{"formula": "Ti-substituted SnO2 (P42/mnm, Sn-site dopant fraction x = 6.25%, N_Ti = 1.7×10²¹ cm⁻³)", "case": "non-SOC calculation, ordered array of neutral impurities, host at its undoped r2SCAN lattice constants", "xc": "DFT (r2SCAN)", "remark": "not checked against measurements", "mean energy of the second-lowest Ti d level in the conduction band (above the valence band edge) [eV]": 3.43, "bottom of the second-lowest Ti d level in the conduction band (above the valence band edge) [eV]": 3.32, "top of the second-lowest Ti d level in the conduction band (above the valence band edge) [eV]": 3.51, "filling of the second-lowest Ti d level in the conduction band [%]": 0.0, "share on Ti of the second-lowest Ti d level in the conduction band [%]": 83}